DFT results

Within WC, SrIr$_2$Si$_2$ (space group I4/mmm) is found to have a density of states within about 0.2 eV of the Fermi energy of 0.276 states/eV per atom.
Re3S3Se2Te (space group P3m1) was studied in rev-vdW-DF2+SOC, where its density of states within about 0.2 eV of the Fermi energy equals 0.870 states/eV per atom, its largest local magnetic moment (spin contribution) equals 0.075 μB and its maximum on-site orbital magnetic moment (absolute value) equals 0.037 μB.
Within PBEsol, In$_2$Al$_3$N$_4$P (space group I$\bar{4}$m2) is found to have a density of states within about 0.2 eV of the Fermi energy of 0.072 states/eV per atom.
V$_5$Ru$_4$Co (space group P4/mmm) was studied in PBEsol, where its density of states within about 0.2 eV of the Fermi energy equals 1.339 states/eV per atom, its spin polarization around the Fermi energy equals -7.70 % and its largest local magnetic moment (spin contribution) equals 0.882 μB.
Within r2SCAN+rVV10+SOC, tetragonal molybdenum monoboride is found to have a density of states within about 0.2 eV of the Fermi energy of 0.313 states/eV per atom.
La$_2$Pt$_2$In (space group P4/mbm) was studied in r2SCAN (remark: doubtful), where its density of states within about 0.2 eV of the Fermi energy equals 0.527 states/eV per atom.
Within r2SCAN, Ti$_4$PbSn (space group P$\bar{6}$m2) is found to have a density of states within about 0.2 eV of the Fermi energy of 0.550 states/eV per atom.
ordered Au$_3$In$_{0.5}$Al$_{0.5}$ (space group P4/mmm) (on the lattice of Pt6InAl) was studied in SG4, where its density of states within about 0.2 eV of the Fermi energy equals 0.292 states/eV per atom.